Calculated properties

Formula, Space group, Case, Theory, Remark, Result
HfZrTiS₆, "P3m1, trigonal", uniaxial strain ε = +1.5% along [112̄0], rVV10, "doubtful: the cells may differ in a second way, such as a distortion that only some of them made, so their differences needn't come from the stated change", lowest zone-centre optic mode frequency (negative when imaginary) -42.19 1/cm
LaAgCdP2, P3m1, -, GGA-PBEsol, -, lowest zone-centre optic mode frequency (negative when imaginary) 71.62 1/cm
MgC₂, "P4₂/mnm, tetragonal", -, rev-vdW-DF2, -, lowest zone-centre optic mode frequency (negative when imaginary) -107.0 1/cm
InGaAsP, "I2₁2₁2₁, orthorhombic", -, r²SCAN, -, lowest zone-centre optic mode frequency (negative when imaginary) 72.17 1/cm; lattice thermal conductivity (κ_xx + κ_yy + κ_zz)/3 at 300 K 21.46 W/m-K; isotropic average of the lattice thermal conductivity tensor at 300 K in the absence of isotopic disorder 21.59 W/m-K
Sr₂BiNbO₆, "R3̄, rhombohedral", lattice fixed to that of Ba₂BiNbO₆, r²SCAN, -, lowest zone-centre optic mode frequency (negative when imaginary) -122.3 1/cm; mean electronic dielectric constant ε_∞ 5.345; directionally averaged long-wavelength refractive index 2.312; refractive index difference n_e − n_o -0.015
CuHg₂AlS₄, "I4̄2m, tetragonal", lattice fixed to that of CuHg₂AlSe₄, r²SCAN, -, lowest zone-centre optic mode frequency (negative when imaginary) 30.91 1/cm
KRb₃Cl₄F₄, "Amm2, orthorhombic", -, HSE06, -, lowest zone-centre optic mode frequency (negative when imaginary) 47.90 1/cm
TaWCSe₂, "P3m1, trigonal", -, BEEF-vdW, -, lowest zone-centre optic mode frequency (negative when imaginary) 101.2 1/cm
Rh₂PtCu₃, "Amm2, orthorhombic", shear strain of +6.75% between the [100] and [010] directions, GGA-PBEsol, -, lowest zone-centre optic mode frequency (negative when imaginary) 116.4 1/cm
Sr₄Sc₄In₃Ga, "I4mm, tetragonal", uniaxial strain ε = +2% along [110], PET-OMat-S (machine-learned potential), -, lowest zone-centre optic mode frequency (negative when imaginary) 59.50 1/cm
CuGePS, "R3m, rhombohedral", -, r²SCAN, -, lowest zone-centre optic mode frequency (negative when imaginary) 76.50 1/cm; lattice thermal conductivity (κ_xx + κ_yy + κ_zz)/3 at 300 K 18.10 W/m-K; lattice thermal conductivity κ_⊥ (normal to c) at 300 K 18.92 W/m-K; isotropic average of the lattice thermal conductivity tensor at 300 K in the absence of isotopic disorder 18.73 W/m-K
Y2Sc6O, Fm-3m, -, SevenNet-0 (machine-learned potential), -, lowest zone-centre optic mode frequency (negative when imaginary) -413.5 1/cm
SrAgRhH₆, "F4̄3m, cubic", lattice fixed to that of CaAgRhH₆, r²SCAN, -, lowest zone-centre optic mode frequency (negative when imaginary) 81.08 1/cm; mean electronic dielectric constant ε_∞ 5.143; directionally averaged long-wavelength refractive index 2.268; refractive index difference n_e − n_o 0.000
Zn₅S₄Te, "I4̄m2, tetragonal", -, GGA-PBEsol, -, lowest zone-centre optic mode frequency (negative when imaginary) 49.00 1/cm
HfS₃, "P2₁/m, monoclinic", uniaxial strain ε = +3% along [100], HSE06+D3, -, lowest zone-centre optic mode frequency (negative when imaginary) 63.16 1/cm
ClF₃, "Cmc2₁, orthorhombic", -, rVV10, -, lowest zone-centre optic mode frequency (negative when imaginary) 60.65 1/cm